Computed values

compound; symmetry; system; method; remark; result; experiment
pentatantalum trisilicide; Fmmm; neutral vacancy on the silicon sublattice (V_{Si}) (10-fold site), 32-atom simulation cell; TPSS; -; density of states within about 0.4 eV of the Fermi level 0.361 states/eV per atom; -
Mg2SnBr6; C2/m; isolated sheet, 1L nanosheet; PBE+D3(BJ); -; cleavage energy 0.2 J/m²; -
In4Te2SeS; Pm; -; PBE0+D4; -; calculated band gap 1.6 eV; -
ordered W0.75Mo0.25O3; P4mm; -; DFT (PBEsol); -; "lattice constant a 5.298 Å; lattice constant c 7.925 Å; density 6.266 g/cm³; mean distance to the nearest neighbour 1.813 Å; mean distance from W to its 5 nearest neighbours 1.865 Å"; -
disilver fluoride; P-3m1; (11-20) slab, 7.2 Å thin film; PBE+D4; -; calculated band gap 0.0 eV; bulk Ag2F (hexagonal, P-3m1): band gap = 0 eV (a metal, no gap)
BiSbS3; R3m; isolated sheet, 3L; r²SCAN+D3(BJ); -; calculated band gap 0.7 eV; -
CdZn4S4Se; Cm; neutral vacancy on the sulfur sublattice (V_{S}) (site 1 of 4), 30-atom supercell, referenced to the pure elements; DFT-LDA; doubtful: it includes the strain energy of another functional's geometry; formation energy 4.5 eV; -
RuGe; Pm-3m; (110) slab, 17.2 Å thin film; DFT (PBEsol); doubtful: it includes the strain energy of another functional's geometry; surface energy 1.6 J/m²; -
rhombohedral bismuth; R-3m; (11-20) slab, 9.2 Å thin film; DFT (PBE); -; work function 4.1 eV; Bi (R-3m): work function = 4.17 eV (contact potential)
Mg2Hg2SeS3; Fmm2; -; WC; -; "calculated widest gap near the Fermi level 1.035 eV; calculated gap between filled and empty levels 1.035 eV"; -
ordered Mg0.25Zn0.75O; R3m; neutral zinc interstitial (Zn_{i}), 32-atom supercell, referenced to the pure elements; DFT (PBE); -; formation energy 3.8 eV; -
indium monoselenide; Pnnm; lead-for-indium substitution (Pb_{In}), 1 out of 16; MACE-MPA-0 (machine-learned potential); doubtful: it relaxed to a cell whose proportions differ from the given one's by over 8%; substitution energy 0.5 eV; -
PbSnSSe; R3m; (11-20) slab, 6.3 Å thin film; HSE06 hybrid DFT; -; calculated smallest direct gap 1.020 eV; -
chromium monosilicide; P2_13; (001) slab, 9.1 Å thin film; r2SCAN meta-GGA; doubtful; density of states within about 0.2 eV of the Fermi level 0.938 states/eV per atom; -
triarsenic acid; P-1; neutral vacancy on the hydrogen sublattice (V_{H}) (site 1 of 3), 36-atom simulation cell; HSE06@PBE; -; "calculated widest gap near the Fermi level 3.067 eV; calculated gap between filled and empty levels 2.218 eV; net spin moment of the cell 1 μB; largest spin moment on one atom 0.420 μB"; -
Li4MgHg2Ge; R3m; (11-20) slab, 6.8 Å thin film; vdW-DF; doubtful: it includes the strain energy of another functional's geometry; surface energy 0.8 J/m²; -